When LiCu₂Rh₃S₆ (space group R3̄) is calculated with PBEsol0 (remark: doubtful: the cell and its end members may not have kept one structure), the mixing energy relative to LiRhS₂ and CuRhS₂ in the P3̄m1 structure is 0.239 meV atom⁻¹.